With AM05, we obtain for BaAuPb₃ (I4mm) a theoretical band gap of 0.0 eV. With HSE06, we obtain for BaSeI (C2/m) a highest zone-centre vibration of the computed cell of 283.1 cm⁻¹. With r2SCAN, we obtain for Na4Br2IClF4 (Amm2) a volume of 20 Å³ per atom. With PBEsol, we obtain for CdZn₂Se₂Te (P3m1) (remark: without LO-TO splitting) a top optical phonon of 214 cm⁻¹. With LAK, we obtain for Cu₄In₃AuSn₄ (I4̄2m) (remark: doubtful: it includes the strain energy of another functional's geometry) an energy of formation of 0.1 eV per atom. Calculations on Ta₃Cu (P4/mmm) with HSE06 yield a density of states within about 0.2 eV of the Fermi level of 0.661 states/eV per atom, a mean Fermi velocity of 4.487 10⁵ m/s, a shear modulus (Hill average) of 61.76 GPa, a Young's modulus (Hill average) of 167.2 GPa, an elastic constant C11 of 259.8 GPa and an elastic constant C12 of 184.8 GPa. With HSE06, we obtain for double perovskite barium indium tantalate a volume of 14 Å³ per atom. Calculations on InGa2Al2As5 (R3m) with PET-OMat-S (machine-learned potential) yield a volume of 25 Å³ per atom.